Computed values

Within RPA@PBEsol, hexagonal close-packed Mn (at 10 GPa, starting from hcp) (remark: doubtful: it includes the strain energy of another functional's geometry) is found to have a ΔH relative to P63/mmc of -2.55 meV/atom. Within sX-LDA, Pt2In (I4/mmm) (at 15 GPa) (remark: doubtful: it includes the strain energy of another functional's geometry) is found to have a ΔH relative to P63/mmc of 110.9 meV/atom. zinc-blende NbN (F-43m) (at 1.5 GPa) was studied in HSE06 (remark: doubtful: it includes the strain energy of another functional's geometry), where its ΔH relative to P63/mmc equals 316.1 meV/atom.